## LiIrAl2(111) surface (#225)
DFT-r2SCAN results
γ_surf: 1.35 J/m2

## In4As3S (I-42m), (211) surface
r2SCAN+rVV10 results
γ_surf: 0.51 J/m2

## NiAs-type PtSn(10-10) surface (#194)
DFT-r2SCAN results
γ_surf: 1.03 J/m2

## Sc2Ir5ZnB2(311) surface (#127)
DFT-r2SCAN results
γ_surf: 2.36 J/m2